Formula; Space group; System; Theory; Remark; ΔEf [eV atom⁻¹]; measured
Cu₅HF₄; R-3m; -; vdW-DF; doubtful: it includes the strain energy of another functional's geometry; -0.83; -
Zr₃CrSe₆; R-3; -; N12; -; -1.12; -
Co₄PtNi; Pmm2; -; DFT (PBEsol); -; -0.01; -
Cd2HgSe3; Imm2; -; GAM; -; -0.37; -
PS₂; P-3m1; -; DFT-LDA; -; -0.24; -
Rb₄CuAgP₂; Cm; -; HSE06 hybrid DFT; -; -0.33; -
NbMnGaC; P-6m2; -; DFT (PBEsol); -; -0.35; -
Cu2CdHfSe2Te2; Fmm2; -; DFT (PBEsol); -; -0.40; -
Cr4Mo3; C2/m; -; PET-OMat-S (machine-learned potential); -; 0.09; -
Ir₂Rh₃Ag; P3m1; -; optB88-vdW; -; 0.11; -
WSnS₄; Cm; -; optB88-vdW; doubtful: it includes the strain energy of another functional's geometry; -0.46; -
InAl₄BAs₆; Cm; -; PET-MAD-S 1.6 (machine-learned potential); -; -0.35; -
BaAgCuBi2; P4/nmm; -; r2SCAN meta-GGA; -; -0.44; -
Au₂GaTe₃; Cc; -; DFT (PBEsol); -; -0.12; -
InSbS₂; R3m; -; DFT-LDA; -; -0.41; -
InSbS; C2/m; -; rev-vdW-DF2; -; -0.36; -
Ru2NiSi2; P3m1; -; OFR2; doubtful: it includes the strain energy of another functional's geometry; 0.03; -
Co2PtGeSi2; P4/mmm; -; r2SCAN meta-GGA; -; -0.05; -
Sc₂Pd₄ZnIn; C2; -; PET-OMAD-S (machine-learned potential); -; -0.82; -
Mn₇Ru; I4/mmm; -; r2SCAN meta-GGA; doubtful: it includes the strain energy of another functional's geometry; 0.15; -
Pb₄SO₇; R3; -; MACE-MPA-0 (machine-learned potential); -; -0.80; Pb4SO7 (phase not stated): formation enthalpy = -403 kcal/mol (298 K)
GaBSi₄P₂; I-4; -; WC; doubtful: it includes the strain energy of another functional's geometry; -0.04; -
Ta₃Co₅; Cmmm; -; DFT-LDA; doubtful: it includes the strain energy of another functional's geometry; -0.24; -
TlSnBi; R3m; -; DFT (PBEsol); -; 0.04; -
BaZnGa₂Cd; I-4m2; -; PBEsol+D3; doubtful: it includes the strain energy of another functional's geometry; -0.35; -
Sr₂AlTaO₆; P4/mmm; started as P4/mmm (form 1); r2SCAN meta-GGA; -; -3.36; -
HfFeBC; P4/nmm; -; DFT-LDA; "not the ground state; doubtful: it includes the strain energy of another functional's geometry"; -0.64; -
MnFe₅Ni₂; I4/mmm; -; optPBE-vdW; doubtful: it includes the strain energy of another functional's geometry; 0.11; -
ZrTaCoSi₂; I-4m2; -; DFT (PBEsol); -; -0.49; -
GdRhGa; C2/m; -; DFT (PBEsol); -; -0.78; -
Ti₆InBi; Pm-3; -; r2SCAN meta-GGA; -; -0.17; -
Co₅Cu₂Ag₇; P4/mmm; -; r2SCAN meta-GGA; doubtful: it includes the strain energy of another functional's geometry; 0.36; -